Computed values

Task: estimate the r2SCAN+rVV10 result for the reaction HI(g) → I(surface) + 1/2 H2(g) on I-covered Nb(110) at a coverage of 6.5 I atoms/nm², starting from the clean surface (0.92 nm² cell) (remark: this method missed its lab check).
Answer: average reaction energy from zero to this coverage -2.89 eV

Q: What does harmonic transition-state theory on r2SCAN+rVV10//rev-vdW-DF2 give for the reaction CHCHO* + O* → CHCO* + OH* on Ir(100) (remark: the same calculation in rev-vdW-DF2 missed its lab check on barriers; a much lower path may exist)?
A: The 200 °C forward rate constant per site at unit coverages, log10(k/s⁻¹) is -2.7, the 300 °C forward rate constant per site at unit coverages, log10(k/s⁻¹) is 0.3, the 400 °C forward rate constant per site at unit coverages, log10(k/s⁻¹) is 2.4 and the base-10 logarithm of the per-site reverse rate constant in s⁻¹ at 300 °C and unit coverages is -2.2.

Q: What does HSE06-D3//r2SCAN+rVV10 give for NH2 adsorbate on fluorinated hexagonal La2O3(0001), σ(F) = 15.0 nm⁻² (coverage 0.83 per nm², intact) (remark: not checked against measurements; one of several forms of this termination; the surface is metastable, as it has a lower form)?
A: The ΔE_ads (negative means binding) is -0.72 eV.

Q: What does r2SCAN+rVV10 give for polar o-HfO2 with 6.25% of the cations replaced by Sr and 3.12% of the O sites left vacant as compensation ((001) film at -2% biaxial strain, one quasi-random Hf30Sr2O62 cell, uniform polarization reversal with oxygen crossing the cation planes, through Pbcm) (remark: not checked against measurements)?
A: The activation barrier for ferroelectric switching is 126.6 meV per formula unit, the energy of the switched state referenced to the as-built state, dopants staying on the same sites is 0.0 meV per formula unit and the ½ΔP on switching, c-axis component is 61.7 μC/cm2.

Task: estimate the PBEsol with a finer k-mesh on r2SCAN+rVV10 geometries result for (0001)-oriented wurtzite AlN between shorted (110)-oriented tungsten electrodes (8 cation planes thick, bcc W strained to fit the film, abrupt single-domain model, polarized from bottom to top, with one N vacancy in the outermost layer at the bottom interface, one per 42 Å², neutral cell) (remark: not checked against measurements).
Answer: uncorrected vacancy formation energy referenced to N2 at 0 K 2.61 eV

Q: What does r2SCAN ΔSCF on r2SCAN+rVV10 geometries give for a surface Cu atom (bonded to 9 Cu, and to Mo of the adsorbate; 0.2 Å below the adsorbate-free surface's top heavy atom) beside the adsorbed product of the step MoCl4* → MoCl3* + Cl* (earlier: MoCl5 dissociates at its bond to Cl) on bare Cu(111) (coverage 1.14 per nm²) (remark: its lab check passed, but had no case like this; the product may have lower forms)?
A: The Cu 2p3/2 BE (vs. E_F, one-point calibration to experiment) is 933.03 eV, the copper 2p3/2 core-electron binding energy shift (ΔCEBE) from the same level in the substrate is 0.22 eV, the Cu 2p3/2 CLS in the initial-state approximation, relative to the substrate peak is 0.43 eV and the final-state (screening) contribution to the Cu 2p3/2 binding energy shift from the substrate line is -0.21 eV.

Q: What does HISS give for gallium on the arsenic site near the HfO2/GaAs(110) interface (3.1 Å into the GaAs from interface 1, the upper (110) face of GaAs against HfO2, at a site bonded to 4 Ga) (remark: one site in one model; the same calculation in HSE06 missed its lab check)?
A: The energy of the 0/-2 transition level relative to the valence-band edge of GaAs is 0.90 eV.

Task: estimate the DFT-r2SCAN result for a fluorine interstitial (F_i) in bixbyite indium(III) oxide (Ia-3) (net spin 1 μB at charge 0 and 0 μB at charge -1) (remark: one vibration describes it poorly; from an extrapolated curve; such barriers missed their lab check, and real ones can be far lower).
Answer: Marcus barrier height for electron trapping at the defect with charge 0 0.01 eV

Q: What does r2SCAN on HSE06 geometries give for a defect pair of a calcium substitutional on gallium and an iron substitutional on gallium (Ca_Ga–Fe_Ga) in β-gallium(III) oxide (charge +1, spin 3/2, on the Ga site with 6 O at a mean 2.00 Å and the Ga site with 6 O at a mean 2.00 Å, about C1 symmetry, nucleus: O with 1 Fe at 1.91 Å and 3 Ga at 1.91 to 2.25 Å, 1.91 Å from the atom with the most spin) (remark: the ground state is unsure)?
A: The ¹⁷O quadrupole coupling constant is -5.09 MHz and the atomic spin population (Voronoi partitioning) is -0.034 electrons.

Task: estimate the ωB97X-D3(BJ) result for the reactant complex of the gas-phase ligand exchange Hf(N(CH3)2)3Cp + Al(CH3)3 → Hf(N(CH3)2)2(CH3)Cp + Al(N(CH3)2)(CH3)2 (singlet).
Answer: r_Hf–N (bond cleaved in the reaction) 2.22 angstrom, Hf-N Mayer bond order (bond broken by the reaction) 0.58, r_Al–C (bond cleaved in the reaction) 1.99 angstrom, Al-C Mayer bond order (bond broken by the reaction) 1.01, hafnium–carbon distance for the bond that the reaction forms 3.58 angstrom and Mayer bond order of the new Hf–C bond made by the reaction 0.11

Task: estimate the PBEsol ΔSCF on r2SCAN+rVV10 geometries result for a Si atom (bonded to 3 Cl and Si) of intact adsorbed Si2Cl6 on clean (111) surface of aluminum (coverage 0.91 per nm²) (remark: its lab check passed, but had no case like this; partly dissociated, with a bond stretched by over 18%; at best metastable, as a reacted form is lower).
Answer: Si 2p3/2 BE (vs. E_F, one-point calibration to experiment) 102.26 eV

Q: What does DFT-HSE06 give for Ti on Zr's site next to interstitial O in monoclinic ZrO2 (P21/c) (charge -1, spin 1/2, about C1 symmetry, nucleus: O with 2 O at 2.04 to 2.34 Å and 3 Zr at 2.13 to 2.32 Å, part of the defect and with the most spin) (remark: this charge is never the stable one)?
A: The ¹⁷O HFC principal value A_ii (lowest in magnitude) is 36.5 MHz, the intermediate-magnitude principal value of the ¹⁷O hyperfine tensor is 37.2 MHz, the ¹⁷O A-tensor eigenvalue of largest magnitude is -249 MHz and the A_iso^core(¹⁷O) is 83.6 MHz.

Task: estimate the ωB97M-V/SMD//B3LYP-D4 result for the fourth transition state in the aqueous cleavage of the Ti-N bond of Ti(OOH)(OH)2-NHTi(OH)3 (a cluster model of titanium nitride in peroxide) by H2O2 (keeping its O-O bond) (3 further explicit waters, etchant at 1 mol/L, a path on which the metal first binds the new group; at this point: Ti-N breaks) (remark: the vibrations don't confirm a saddle).
Answer: Ti–N(leaving group) Wiberg bond index 0.04, charge of the central Ti in Knizia's intrinsic atomic orbital scheme 1.42 e and IAO charge on the leaving N -0.84 e

Task: estimate the rev-vdW-DF2 result for the reaction MoH2Cp2* → MoHCp2* + H* on Mo(111) (remark: this method missed its lab check; it probably has a faster way to split; the top lies below the separated reactants or products).
Answer: apparent activation energy relative to the gas-phase reactant -5.23 eV

Q: What does DFT-HSE06 give for a defect pair of an aluminum substitutional on yttrium and an aluminum substitutional on yttrium (Al_Y–Al_Y) in cubic yttria (Ia-3) (in its lowest form at each charge) (remark: not checked against measurements)?
A: The formation energy relative to the unstrained crystal at -1.5% hydrostatic volume strain, defect charge 0 is -365 meV, the formation energy relative to the unstrained crystal at +1.5% hydrostatic volume strain, defect charge 0 is 340 meV, the formation energy relative to the unstrained crystal at -2% biaxial strain in the (001) plane, most stable orientation, defect charge 0 is -698 meV, the formation energy relative to the unstrained crystal at +2% biaxial strain in the (001) plane, most stable orientation, defect charge 0 is 318 meV, the change in defect formation energy at -1% strain under uniaxial stress along [110] for charge state 0, most favorable orientation is -195 meV and the change in defect formation energy at +1% strain under uniaxial stress along [110] for charge state 0, most favorable orientation is 27 meV.

Task: estimate the r2SCAN with a full core hole result for an O atom (of a hydroxyl; neighbours Ga at 1.92 Å (which has 5 O), In at 2.10 Å (5 O); H at 0.971 Å; 0.97 Å from the defect) at interstitial H (charge +1; as a hydroxyl; nearest metals Ga at 2.4 Å, In at 2.6 Å, Ga at 3.1 Å, Ga at 3.2 Å and In at 3.2 Å) in amorphous In-Ga oxide (In:Ga = 1:2) (remark: such values missed their lab check; a learned potential made the glass; includes a lasting rearrangement of the glass).
Answer: O K-edge absorption onset shift relative to the same atom without the defect 2.80 eV and ΔE_centroid (O K-edge XAS, relative to the same atom without the defect) 1.17 eV